Simulation summary

We ran r2SCAN+rVV10 on Ba3Au4Sb4 (Immm, no. 71) and found that its mean atomic volume is 29.0 Å³ per atom.
We ran r²SCAN on Hf3Rh2CuAl3 (P-62m, no. 189) and found that its modulus of rigidity is 76.6 GPa, its tensile modulus is 198 GPa, its Poisson coefficient is 0.29, its ρ is 9.87 g cm⁻³, its modulus of hydrostatic compression is 159 GPa and its universal anisotropy index A^U is 0.77.
When Sr3Pt2Si2 (Immm, no. 71) is calculated with r²SCAN, the product of resistivity and electron mean free path along the least favourable axis is 68.8 ×10⁻¹⁶ Ω m².
We ran r²SCAN on Ag4SeF2 (Fdd2, no. 43) and found that its ⟨q_Bader⟩(Ag) is 0.51 e, its ⟨q_Bader⟩(Se) is -0.51 e and its ⟨q_Bader⟩(F) is -0.76 e.
When Hf3TaAl8 (R3m, no. 160) is calculated with r²SCAN, the real part ε1 of the complex permittivity for 633 nm light is 6.6 and the dielectric loss factor ε″ at 633 nm wavelength is 30.
When ordered Sr0.5Ca0.5Zn2 (F-43m, no. 216) is calculated with r²SCAN, the formation energy is -0.21 eV atom⁻¹.
When BaAs2F8 (C2/m, no. 12) is calculated with r2SCAN+rVV10, the pressure derivative of the band gap is -48.1 meV/GPa, the calculated slope of Eg versus the natural logarithm of volume is 1.55 eV, the calculated derivative of the smallest direct gap with respect to ln V is 1.58 eV and the modulus of hydrostatic compression is 32.1 GPa.
When K2Cu2IrO6 (R-3m, no. 166) is calculated with r2SCAN+U, the formation energy is -1.05 eV atom⁻¹.
When Ni3Si (Pm-3m, no. 221) is calculated with r²SCAN, the free-carrier plasma frequency is 1.96 eV, the vF,rms is 1.66 ×10⁵ m/s and the electrical resistivity times electron MFP is 24.1 ×10⁻¹⁶ Ω m².
We ran HSE06 on MgGa2H2F6 (P-3m1, no. 164) and found that its calculated bandgap energy is 7.64 eV.
When Zr2Mn (P-3m1, no. 164) is calculated with r²SCAN, the net magnetization is 0.00 μ_B/atom.
We ran HSE06 on Gd2NiO4 (I4/mmm) and found that its calculated bandgap energy is 2.73 eV.